Calculations on a nearest-neighbor S<sub>O</sub>–Sc<sub>Hf</sub> pair in baddeleyite-type hafnium oxide (charge -1, on the O site with 3 Hf at 2.04 to 2.14 Å, atom: Hf with 6 O at 2.10 to 2.20 Å and 1 S at 2.37 Å, 2.4 Å from the defect) with DFT (r2SCAN) yield a Bader charge of Hf (ground state) of 2.54 e and a change in the Bader charge of Hf (from the perfect crystal) of -0.11 e. With r2SCAN on r2SCAN+rVV10 geometries, we obtain for a Hf atom (in Cl2HHfO; bonded to O and 2 Cl, and to 3 O of the surface) of the adsorbed product of the step O-HfCl3* + H2O → O-HfCl2(OH)* + HCl (earlier: HfCl4 binds at O-H and loses Cl as HCl) on amorphous InGaZnO4 with 6.9 OH per nm² (coverage 0.86 per nm²) (remark: one small patch, and a learned potential made the glass; the surface is metastable, as it has a lower form; the product may have lower forms) a Bader charge of Hf (ground state) of 2.57 e, a Bader charge of Hf (with the core hole, counting its charge) of 2.65 e and an adsorbate's gain of Bader electrons with the core hole (which overstates the charge transfer) of 0.49. Calculations on a nearest-neighbor Ga<sub>Al</sub>–Hf<sub>Al</sub> pair in sapphire (alumina) (charge +1, atom: Hf with 6 O at 1.98 to 2.11 Å, part of the defect) with DFT (r2SCAN) yield a Bader charge of Hf (ground state) of 2.62 e. With DFT (r2SCAN), we obtain for vacancy-assisted Hf migration in cubic ruthenium monosilicide (RuSi) (space group Pm-3m, #221) (substituting for Ru, as a complex with a vacant Ru site) a Bader charge of Hf (in the lowest state) of 1.42 e, a magnetic moment of Hf (in the lowest state) of 0 μB, a relaxation volume (in the lowest state) of 4.7 Å³, a shortest Hf-Si distance (in the lowest state) of 2.58 Å and a shortest Hf-Ru distance (in the lowest state) of 2.77 Å. Calculations on a Hf atom (bonded to 11 C and O, and to F of the surface) of intact adsorbed Hf(MeCp)2Me(OMe) on amorphous SiO2 with 4.1 F per nm² (coverage 0.69 per nm²) with r2SCAN on r2SCAN+rVV10 geometries (remark: one small patch, and a learned potential made the glass; the surface is metastable, as it has a lower form; partly dissociated, with a bond stretched by over 18%) yield a Bader charge of Hf (ground state) of 2.20 e, a Bader charge of Hf (with the core hole, counting its charge) of 2.09 e and an adsorbate's gain of Bader electrons with the core hole (which overstates the charge transfer) of 0.10. With DFT (r2SCAN), we obtain for a nearest-neighbor Hf<sub>La</sub>–Hf<sub>La</sub> pair in A-lanthanum oxide (charge +2, on the O site with 4 La at 2.37 to 2.45 Å, atom: Hf with 6 O at 2.07 to 2.22 Å, part of the defect) a Bader charge of Hf (ground state) of 2.59 e. Calculations on vacancy-assisted Hf migration in hexagonal tantalum diboride (TaB<sub>2</sub>) (space group P6/mmm, #191) (substituting for Ta, as a complex with a vacant Ta site) with DFT (r2SCAN) yield a Bader charge of Hf (at the transition state) of 1.59 e, a magnetic moment of Hf (at the transition state) of 0 μB, a relaxation volume (at the transition state) of 4.5 Å³, a shortest Hf-B distance (at the transition state) of 2.16 Å and a shortest Hf-Ta distance (at the transition state) of 2.78 Å. Calculations on a Hf atom (in C12H33HfN4; bonded to 4 N, and to O of the surface) of reacted Hf(NEtMe)4 (turned into C12H33HfN4 (with H from the slab, on O)) on hydroxylated bixbyite In<sub>2</sub>O<sub>3</sub>(111) surface with 3.4 bridging OH groups per nm² (0.56 nm⁻² coverage) with r2SCAN on r2SCAN+rVV10 geometries (remark: other products may be lower) yield a Bader charge of Hf (ground state) of 2.41 e, a Bader charge of Hf (with the core hole, counting its charge) of 2.41 e and an adsorbate's gain of Bader electrons with the core hole (which overstates the charge transfer) of 0.22.